We ran AM05 on InGaNSb (space group Pmm2) and found that its density of states within about 0.2 eV of the Fermi energy is 0.291 states/eV per atom and its average vF is 7.435 10⁵ m/s.
We ran DFT-PBEsol on TiCrNbN3 (space group Imm2) (at 16 GPa) and found that its average volume per atom is 9.0 Å^3/atom.